First-principles data

[HSE06] SiPF (R3m): calculated least direct gap = 3.60 eV, calculated band gap with spin-orbit coupling = 3.33 eV
[r2SCAN+rVV10] HgSb₂ (mercury antimonide) (P3̄m1, No. 164): volume = 28.6 Å³/atom
[r2SCAN] Ni₂Al₂Si (nickel aluminum silicide) (Pmmn, No. 59): mean Bader basin volume (Ni) = 18.5 Å³, mean Bader basin volume (Al) = 6.5 Å³, mean Bader basin volume (Si) = 14.9 Å³
[r2SCAN+rVV10 shifted to the HSE06 gap] K2NaAlBi2 (Ibam): refractive index at 589 nm (along a) = 3.69, refractive index at 589 nm (along b) = 3.54, refractive index at 589 nm (along c) = 3.94
[HSE06] Rb₂CoH₅ (rubidium cobalt hydride) (P4/mmm, No. 123): calculated band gap = 3.12 eV
[r2SCAN] CuAuGa₂S₄ (copper gold gallium sulfide) (I4̄, No. 82): mean electron mass = 0.15 m_e
[r2SCAN] Ag₂CrO₅ (silver chromium oxide) (C2/c, No. 15): energy of formation = -0.95 eV/atom
[r2SCAN] Hf3TiN2 (Amm2): states at the Fermi level = 0.42 per eV per atom
[r2SCAN] LaPt2Ga (Pnma): electrons per atom (filled shells, La 5d) = 1.9, band centre from the Fermi level (filled shells, La 5d) = -3.16 eV, electrons per atom (filled shells, La 4f) = 0.2, band centre from the Fermi level (filled shells, La 4f) = -2.42 eV, electrons per atom (filled shells, Pt 5d) = 9.0, band centre from the Fermi level (filled shells, Pt 5d) = -3.43 eV
[r2SCAN] TbCo6Ge6 (P6/mmm): colour CIELAB (L*) = 74, colour CIELAB (a*) = -1, colour CIELAB (b*) = 1, colour CIELAB (C*) = 1
[r2SCAN] FeCo₂Pt intermetallic (I4/mmm, No. 139): reflectance (450 nm) = 61 %, reflectance (550 nm) = 64 %, reflectance (633 nm) = 66 %, reflectance (650 nm) = 66 %
[r2SCAN] Li₄RuPdGa₂ intermetallic (P4̄m2, No. 115): resistivity times mean free path along worst axis = 16.9 ×10⁻¹⁶ Ω m²